{"formula": "the reaction Ru(CH2CHCHCH2)(PhEt)* + O* → Ru(CH2CHCHCH)(PhEt)* + OH* on Ru(10-11)", "case": "PhEt: ethylbenzene", "xc": "RPBE//rev-vdW-DF2", "E_a relative to separately adsorbed reactants [eV]": 1.57}
{"formula": "reaction Mo(C6H6)2* + O* → Mo(C6H6)* + cyclo[CH(O)CHCHCHCHCH]* on Mo(110) precovered with 9.1 O per nm²", "case": "supercell area of 1.75 nm²", "xc": "optB88-vdW//rev-vdW-DF2", "remark": "the same calculation in rev-vdW-DF2 missed its lab check on clean surfaces' barriers; the barrier may be far too high, as the path may not begin at the reactant's lowest pose; a lower path, on which other bonds change too, may exist; DFT didn't follow the whole path", "E_a relative to separately adsorbed reactants [eV]": 1.52}